Computed values

PBEsol ΔSCF on r2SCAN+rVV10 geometries run on pristine Ta(110), Cl atom (bonded to 3 Ta of the surface; one of 4 alike) of reacted MoCl5 (split into Mo (on Ta) and 5 × Cl (on Ta)), adsorbate coverage of 0.81 per nm² (remark: not checked against measurements; other products may be lower) finished: Cl 2p3/2 binding energy shift relative to Cl bonded to H in gas-phase HCl (work function of the adsorbate-free surface added) = -2.88 eV
RPBE//r2SCAN+rVV10 run on AlN(10-10), with one NH2 on each top Al and one H on each top N, reaction NH2* + H2O2 → OOH* + NH3 (surface group's replacement), 0.93 nm² cell (remark: not checked against measurements; includes a rearrangement after desorption; other bonds change too) finished: energy change on desorption of the product molecule (adsorbed → gas) = -1.47 eV
r²SCAN run on amorphous In-Ga-Zn oxide (In:Ga:Zn = 2:1:3), O atom (bonded to 4 Zn; 3.30 Å from the defect) at an O vacancy holding one H (charge -1; as H on metal; the missing O was bonded to 1 Ga and 3 Zn; nearest metals Ga at 1.8 Å, Zn at 1.9 Å, Zn at 2.5 Å, Zn at 2.9 Å and Zn at 3.3 Å) (remark: not checked against measurements; a learned potential made the glass; it may ionize in a larger cell; metals trap two of the electrons, and in HSE06 such forms are almost never as stable as charge +1; without the cell's charged background, about 0.2 eV higher per unit of positive charge; with the core hole its sign may differ) finished: O 1s BE shift (initial state only) vs. mean O BE of the defect-free film = -0.13 eV, initial-state ΔBE(O 1s) vs. the same atom without the defect = -0.23 eV
rev-vdW-DF2 run on reaction N2H4* → 2 NH2* on Ru(0001) precovered with 1.3 chd per nm², 1.59 nm² cell, chd: 1,3-cyclohexadiene (remark: this method missed its lab check on clean surfaces' barriers; the search may have missed a lower arrangement of the layer; any barrier to entering the layer is left out) finished: Ea,app (from the gas-phase reactant) = -1.04 eV
r2SCAN+rVV10 run on six-coordinated surface site of ScF₃(100), reaction Sc(NMe2)* + F* + HNMe2(g) → Sc(NMe2)2* + HF(g) at a top Sc atom (originally bonded to 6 F), surface unit cell of 1.62 nm² (remark: not checked against measurements; a state may be metastable) finished: reaction energy of ligand uptake = 1.34 eV
PBEsol run on N-terminated (111) interface of NaCl-structure TaN with (111)-oriented FCC Al, bottom layer named first, 13:16 surface-cell coincidence, residual strain ≤ 0.4%, close-packed rows at 14° to those of the preceding crystal (remark: the same calculation in r2SCAN missed its lab check; an idealized interface; a layer is distorted or partly rebuilt; counted to the lower form of the bare face) finished: adhesion energy of aluminum on TaN = 1.76 J/m2
r²SCAN run on NiSi (Pnma, orthorhombic), Sc diffusion by exchange with a vacancy, Ni-site species + V_Ni pair, cell setting with b < a < c finished: net Bader charge of the Sc atom in the transition state = 1.45 e, magnetic moment of Sc at the transition state = 0 μ_B, defect relaxation volume in the saddle-point configuration = 13.2 Å^3, d_min(Sc-Si) at the TS = 2.51 Å, d_min(Sc-Ni) at the TS = 2.65 Å
rev-vdW-DF2//r2SCAN+rVV10 run on diamond (111) face with all other surface sites capped by H atoms, reaction PH3(g) → PH2* + H* (dissociative adsorption) at two neighbouring top atoms (bare C and bare C), surface cell area 0.88 nm² (remark: not checked against measurements; a structure isn't fully relaxed; its electronic state is in doubt) finished: adsorption energy before reaction (negative if bound) = -0.28 eV, reaction energy ΔE, separated reactants → product = -3.46 eV
r²SCAN run on CuAl₂ (I4/mcm, tetragonal), unsupported 3.11-nm-thick nanosheet with (110) faces, made, 29 atomic planes, both surfaces truncated at the Al plane 1.35 Å above the next Al plane, ordered array of 4.9 N adatoms per nm² on the upper surface, current in the [001] direction at 300 K, site-projected within atomic spheres finished: proportion of the total ballistic conductance G_bal in atomic plane 12 from the top (a plane of aluminum) = 1.6 %, proportion of the total ballistic conductance G_bal in atomic plane 13 from the top (a plane of aluminum) = 3.3 %, proportion of the total ballistic conductance G_bal in atomic plane 14 from the top (a plane of aluminum) = 1.5 %, proportion of the total ballistic conductance G_bal in atomic plane 15 from the top (a plane of copper) = 7.7 %, proportion of the total ballistic conductance G_bal in atomic plane 16 from the top (a plane of aluminum) = 1.6 %, proportion of the total ballistic conductance G_bal in atomic plane 17 from the top (a plane of aluminum) = 3.4 %
harmonic transition-state theory on rev-vdW-DF2 run on the reaction MoCl4* + SiI3* → MoCl3* + SiClI3* on Mo/Si-terminated tetragonal MoSi2(110) (remark: this method missed its lab check on barriers) finished: log10 of the forward rate constant in site⁻¹ s⁻¹ at 200 °C and unit coverages = -0.9, log10 of the forward rate constant in site⁻¹ s⁻¹ at 300 °C and unit coverages = 1.6, log10 of the forward rate constant in site⁻¹ s⁻¹ at 400 °C and unit coverages = 3.3, common logarithm of the rate constant of the back reaction in s⁻¹ per site, at 300 °C and unit coverages = 9.0
B3LYP-D4/C-PCM run on second intermediate formed when OH⁻ with N(CH₃)₄⁺ cleaves the Si–Ge bond of the SiGe cluster model SiH₃–GeH₃ in water, 3 further explicit waters, etchant at 1 mol/L, its parts already together, associative path; at this point: with the bond broken and a new group on the center finished: silicon–germanium separation along the bond to the leaving group = 7.591 Å, Si-O bond length (entering group) = 1.651 Å, entering group–reaction centre–leaving group bond angle = 35 °
r2SCAN with semicore states run on a-In-Ga-O (cation ratio In:Ga = 2:1), O atom (bonded to 4 Ga at 1.90 to 2.15 Å), no defects, quench #4 (remark: such values missed their lab check; a learned potential made the glass) finished: NQCC C_Q for ¹⁷O = 1.53 MHz
ωB97X-D3(BJ) run on gaseous ScCp2H⁺, doublet, rearranged, cation of: bis(cyclopentadienyl)hydridoscandium finished: shortest d(Sc–C) = 2.331 Å, shortest d(Sc–H) = 2.299 Å
HISS run on N vacancy near the SiO₂/Al₀.₂₅Ga₀.₇₅N interface, polar faces of Al₀.₂₅Ga₀.₇₅N, Al₀.₂₅Ga₀.₇₅N side of interface 2, the N-face (0001̄) of Al₀.₂₅Ga₀.₇₅N facing SiO₂, 3.2 Å in, 2 Al and 2 Ga neighbours (remark: one site in one model; includes a wider rearrangement of the stack; not converged with the cell's size; the same calculation in HSE06 missed its lab check) finished: ε(+2/+1) − E_VBM, Al₀.₂₅Ga₀.₇₅N = 1.75 eV, ε(+1/0) − E_VBM, Al₀.₂₅Ga₀.₇₅N = 4.10 eV, ε(0/-1) − E_VBM, Al₀.₂₅Ga₀.₇₅N = 4.27 eV
PBEsol ΔSCF on r2SCAN+rVV10 geometries run on pristine Cu(111), N atom (in NH2; bonded to 2 H, and to 2 Cu of the surface) of the adsorbed product of the step NH3 → NH2* + H* (NH3 dissociates at a bond to H), adsorbate coverage of 1.14 per nm² (remark: not checked against measurements; the product may have lower forms) finished: XPS chemical shift of N 1s vs. N bonded to 3 H in NH₃(g) (adsorbate-free surface work function added) = -2.95 eV
r2SCAN+rVV10 on r2SCAN geometries run on added Co atom in a-La₂Hf₂O₇, EF = Eg/2 above the VBM (remark: not checked against measurements; a learned potential made the glass) finished: energetically favored charge state = 2 e